DFT results

B3LYP-D4/C-PCM gives the first transition state in the aqueous oxidation of the Si-C bond of Si(OSiH3)3-CH3 (a cluster model of a low-k organosilicate) by H2SO5 (3 further explicit waters, etchant at 1 mol/L, its parts already together, multistep oxidation; at this point: Si-O forms and 2 H transfers) a Si-C distance (bond to the leaving group) of 1.842 Å, a magnitude of the imaginary frequency of 230 cm-1, a Si-O distance (forming bond) of 2.205 Å and an angle between the forming bond and the bond to the leaving group of 83 degrees.
B3LYP-D4/C-PCM predicts that the second transition state in the aqueous cleavage of the Si-C bond of Si(OH)3-CH2SiH3 (a cluster model of SiC or SiCO) by HF (3 further explicit waters, etchant at 1 mol/L, dissociative path; at this point: Si-C breaks and H transfer) has a Si-C distance (bond to the leaving group) of 2.883 Å and a magnitude of the imaginary frequency of 329 cm-1.
B3LYP-D4/C-PCM gives the third transition state in the aqueous cleavage of the Si-C bond of SiF3-CH(SiH3)2 (a cluster model of SiC or SiCO) by HF2⁻ (3 further explicit waters, etchant at 1 mol/L, associative path; at this point: Si-C breaks and 3 H transfers) a Si-C distance (bond to the leaving group) of 2.464 Å and a magnitude of the imaginary frequency of 906 cm-1.
ωB97X-D3(BJ) predicts that gaseous SiMeF⁺ (doublet, cation of: fluoro(methyl)silicon) has a Si-C distance of 1.856 Å, a Si-F distance of 1.554 Å and a C-Si-F angle of 115 degrees.
ωB97X-D3(BJ) gives the gas-phase reaction Hf(MeCp)2(CH3)2 + cyclo[CH2SiH2CH2SiH2] → Hf(CH2SiH2CH2SiH2CH3)(MeCp)2(CH3) (second reactant: a molecular model of a carbosilane ring of two Si; surface modeled: a low-k organosilicate) a Si-C distance (reacting bond in the second reactant) of 1.89 Å, a Si-C Mayer bond order (reacting bond in the second reactant) of 1.03 and a Hirshfeld charge on the Si at the reaction site in the second reactant of 0.34 e.
B3LYP-D4/C-PCM predicts that the first transition state in the aqueous cleavage of the Si-C bond of Si(OH)3-CH(SiH3)2 (a cluster model of SiC or SiCO) by HF2⁻ (3 further explicit waters, etchant at 1 mol/L, associative path; at this point: Si-F forms) has a Si-C distance (bond to the leaving group) of 1.867 Å, a magnitude of the imaginary frequency of 118 cm-1, a Si-F distance (forming bond) of 2.229 Å and an angle between the forming bond and the bond to the leaving group of 83 degrees.
B3LYP-D4/C-PCM gives the intermediate in the aqueous cleavage of the Si-C bond of Si(OH)2F-CH3 (a cluster model of a low-k organosilicate) by F⁻ (3 further explicit waters, etchant at 1 mol/L, associative path; at this point: adduct) a Si-C distance (bond to the leaving group) of 1.872 Å.
ωB97X-D3(BJ) predicts that gaseous Si(vinyl)F⁻ (doublet, anion of: fluoro(vinyl)silicon) has a Si-C distance (center to ligand) of 1.859 Å, a Si-F distance of 1.694 Å and a C-Si-F angle of 100 degrees.
ωB97X-D3(BJ) gives the reactant complex of the gas-phase reaction Al(CH3CH(CH3)O)(CH3)2 + cyclo[OSiH2OSiH2OSiH2] → Al(OSiH2OSiH2OSiH2CH3)(CH3CH(CH3)O)(CH3) (singlet; second reactant: a molecular model of a siloxane ring of three Si; surface modeled: silica) a Si-C distance (bond that the reaction forms) of 3.88 Å and a Si-C Mayer bond order (bond that the reaction forms) of 0.00.
ωB97X-D3(BJ) gives gaseous SiMe(NMe2)2⁻ (singlet, anion of: bis(dimethylamido)(methyl)silicon) a Si-C distance (center to ligand) of 1.946 Å, a shortest Si-N distance (center to ligand) of 1.805 Å, a longest Si-N distance (center to ligand) of 1.857 Å, a smallest C-Si-N angle of 97 degrees, a largest C-Si-N angle of 100 degrees and a N-Si-N angle of 98 degrees.
B3LYP-D4/C-PCM predicts that the intermediate in the aqueous cleavage of the Si-C bond of Si(OH)3-CH2SiH3 (a cluster model of SiC or SiCO) by F⁻ (3 further explicit waters, etchant at 1 mol/L, associative path; at this point: adduct) has a Si-C distance (bond to the leaving group) of 1.885 Å, a Si-F distance (new bond) of 1.790 Å and an angle between the new bond and the bond to the leaving group of 90 degrees.
ωB97X-D3(BJ) gives gaseous Si(CH2tBu)Cl3⁻ (doublet, anion of: trichloro(neopentyl)silane) a Si-C distance (center to ligand) of 1.901 Å, a shortest Si-Cl distance (center to ligand) of 2.124 Å, a longest Si-Cl distance (center to ligand) of 2.284 Å, a smallest C-Si-Cl angle of 99 degrees, a largest C-Si-Cl angle of 101 degrees and a smallest Cl-Si-Cl angle of 95 degrees.
ωB97X-D3(BJ) predicts that the transition state of the gas-phase reaction Al(CH3CH(CH3)O)(CH3)2 + cyclo[OSiH2OSiH2OSiH2] → Al(OSiH2OSiH2OSiH2CH3)(CH3CH(CH3)O)(CH3) (singlet path; second reactant: a molecular model of a siloxane ring of three Si; surface modeled: silica) has a Si-C distance (forming bond) of 2.13 Å and a Si-C Mayer bond order (forming bond) of 0.68.
B3LYP-D4/C-PCM predicts that the second intermediate in the aqueous cleavage of the Si-C bond of Si(OH)3-CH2SiH3 (a cluster model of SiC or SiCO) by H3PO4 (3 further explicit waters, etchant at 1 mol/L, dissociative path; at this point: with the bond broken and nothing in its place) has a Si-C distance (bond to the leaving group) of 4.202 Å.
B3LYP-D4/C-PCM predicts that the first intermediate in the aqueous cleavage of the Si-C bond of Si(CH2SiH3)2F-CH2SiH3 (a cluster model of SiC or SiCO) by water (3 further explicit waters, in pure water, associative path; at this point: adduct) has a Si-C distance (bond to the leaving group) of 1.947 Å, a Si-O distance (new bond) of 1.839 Å and an angle between the new bond and the bond to the leaving group of 88 degrees.
B3LYP-D4/C-PCM gives the first transition state in the aqueous cleavage of the Si-C bond of Si(OH)3-CH2SiH3 (a cluster model of SiC or SiCO) by water (4 further explicit waters, in pure water, associative path; at this point: Si-O forms and 2 H transfers) a Si-C distance (bond to the leaving group) of 1.888 Å, a magnitude of the imaginary frequency of 711 cm-1, a Si-O distance (forming bond) of 1.818 Å and an angle between the forming bond and the bond to the leaving group of 93 degrees.
ωB97X-D3(BJ) predicts that the transition state of the gas-phase ligand exchange Ga(CH3)3 + SiH2I2 → Ga(CH3)2I + SiH2ICH3 (singlet path) has a Si-C distance (forming bond) of 2.03 Å and a Si-C Mayer bond order (forming bond) of 0.86.
B3LYP-D4/C-PCM predicts that the intermediate in the aqueous cleavage of the Si-C bond of Si(OH)3-CH(SiH3)2 (a cluster model of SiC or SiCO) by OH⁻ (3 further explicit waters, etchant at 1 mol/L, associative path; at this point: adduct) has a Si-C distance (bond to the leaving group) of 1.901 Å.
ωB97X-D3(BJ) predicts that the transition state of the gas-phase reaction Ru(C2H5)Cp(CO)2 + Si(NH2)4 → Ru(NH2)Cp(CO)2 + Si(NH2)3(CH2CH3) (singlet path; second reactant: a molecular model of an amino group; surface modeled: silicon nitride) (remark: another of the model's groups binds in the highest saddle, which may lie too low) has a Si-C distance (forming bond) of 2.13 Å and a Si-C Mayer bond order (forming bond) of 0.81.
B3LYP-D4/C-PCM gives the second transition state in the aqueous cleavage of the Si-C bond of Si(CH2SiH3)2(OH)-CH2SiH3 (a cluster model of SiC or SiCO) by F⁻ (3 further explicit waters, etchant at 1 mol/L, associative path; at this point: Si-C breaks and H transfer) a Si-C distance (bond to the leaving group) of 2.715 Å and a magnitude of the imaginary frequency of 292 cm-1.
ωB97X-D3(BJ) gives gaseous SiEtF3⁺ (doublet, cation of: ethyltrifluorosilane) a Si-C distance (center to ligand) of 2.079 Å, a Si-F distance (center to ligand) of 1.549 Å, a smallest C-Si-F angle of 102 degrees, a largest C-Si-F angle of 104 degrees and a F-Si-F angle of 115 degrees.
ωB97X-D3(BJ) predicts that gaseous SiMe2(OMe)⁺ (singlet, cation of: methoxodimethylsilicon) has a Si-C distance (center to ligand) of 1.816 Å, a Si-O distance of 1.572 Å, a C-Si-C angle of 124 degrees, a smallest C-Si-O angle of 116 degrees and a largest C-Si-O angle of 121 degrees.
ωB97X-D3(BJ) gives the product-side complex on the gas-phase ligand-exchange pathway from Co(CH2CHCH2)(CO)3 + SiH2Cl2 to CoH(CO)3 + SiHCl2CH2CHCH2 (in the singlet electronic state) a Si-C distance (bond that the reaction forms) of 1.86 Å and a Si-C Mayer bond order (bond that the reaction forms) of 1.09.
B3LYP-D4/C-PCM predicts that the second transition state in the aqueous cleavage of the Si-C bond of SiF3-CH3 (a cluster model of a low-k organosilicate) by HF (2 further explicit waters, etchant at 1 mol/L, associative path; at this point: Si-O forms, Si-C breaks and 2 H transfers) has a Si-C distance (bond to the leaving group) of 2.024 Å, a magnitude of the imaginary frequency of 1072 cm-1, a Si-O distance (forming bond) of 3.038 Å and an angle between the forming bond and the bond to the leaving group of 59 degrees.
ωB97X-D3(BJ) gives gaseous Si(vinyl)⁺ (singlet, cation of: vinylsilicon) a Si-C distance (center to ligand) of 1.785 Å.
ωB97X-D3(BJ) gives the product complex of the gas-phase reaction HfCpCl3 + SiH(OSiH3)3 → HfHCl3 + Si(OSiH3)3(cyclo[CHCHCHCHCH]) (singlet; second reactant: a molecular model of a hydride; surface modeled: silica) a Si-C distance (bond that the reaction forms) of 1.91 Å and a Si-C Mayer bond order (bond that the reaction forms) of 0.95.
ωB97X-D3(BJ) gives the transition state for Al(CH3)3 + SiH(NH2)3 → AlH(CH3)2 + Si(CH3)(NH2)3 in the gas phase (singlet path; second reactant: a molecular model of a hydride on nitride; surface modeled: silicon nitride) (remark: another of the model's groups binds in the highest saddle, which may lie too low) a Si-C distance (forming bond) of 1.95 Å and a Si-C Mayer bond order (forming bond) of 0.97.
B3LYP-D4/C-PCM predicts that the third transition state in the aqueous cleavage of the Si-C bond of SiF3-CH(SiH3)2 (a cluster model of SiC or SiCO) by OH⁻ (3 further explicit waters, etchant at 1 mol/L, associative path; at this point: 4 H transfers) has a Si-C distance (bond to the leaving group) of 3.780 Å and a magnitude of the imaginary frequency of 403 cm-1.
B3LYP-D4/C-PCM gives the second intermediate in the aqueous cleavage of the Si-C bond of SiF3-CH3 (a cluster model of a low-k organosilicate) by HF (6 further explicit waters, etchant at 1 mol/L, associative path; at this point: adduct) a Si-C distance (bond to the leaving group) of 1.887 Å, a Si-O distance (new bond) of 2.068 Å and an angle between the new bond and the bond to the leaving group of 178 degrees.
ωB97X-D3(BJ) predicts that gaseous Si(iPr)F2 (name: difluoro(isopropyl)silicon) has a Si-C distance (center to ligand) of 1.881 Å, a Si-F distance (center to ligand) of 1.606 Å, a C-Si-F angle of 108 degrees and a F-Si-F angle of 106 degrees.
ωB97X-D3(BJ) predicts that the gas-phase reaction SiCl3(CH2CH2CH3) + Si(CH3)(OSiH3)3 → SiCl2(CH3)(CH2CH2CH3) + SiCl(OSiH3)3 (second reactant: a molecular model of a methyl; surface modeled: a low-k organosilicate) has a Si-C distance (new bond in the first product) of 1.85 Å, a Si-C Mayer bond order (new bond in the first product) of 1.18, a Hirshfeld charge on the Si in the first product of 0.38 e, a Si-Cl distance (new bond in the second product) of 2.06 Å, a Si-Cl Mayer bond order (new bond in the second product) of 1.12 and a Hirshfeld charge on the Si at the reaction site in the second product of 0.57 e.
ωB97X-D3(BJ) gives gaseous Si(iBu)Cl3⁻ (doublet, anion of: trichloro(isobutyl)silane) a Si-C distance (center to ligand) of 1.896 Å, a shortest Si-Cl distance (center to ligand) of 2.122 Å, a longest Si-Cl distance (center to ligand) of 2.287 Å, a smallest C-Si-Cl angle of 95 degrees, a largest C-Si-Cl angle of 103 degrees and a smallest Cl-Si-Cl angle of 97 degrees.